Cd4ZnTe5 in I-4, no. 82, (100) slab, 15.2 Å slab by r2SCAN+D4 (remark: doubtful: it includes the strain energy of another functional's geometry) → surface energy per unit area 0.60 J/m^2
TaIrZn2 in F-43m, (110) surface, 8.7 Å film by PET-MAD-S 1.6+D3(BJ) (machine-learned potential) → surface energy per unit area 2.03 J/m^2
2H-CuAlO2 in P63/mmc, (10-10) surface, 7.4 Å film by PET-OMAD-S (machine-learned potential) → surface energy per unit area 1.03 J/m^2
PdAu4In in C2/m, no. 12, (100) slab, 4.3 Å slab by r2SCAN+SOC (remark: doubtful: it includes the strain energy of another functional's geometry) → surface energy per unit area 1.12 J/m^2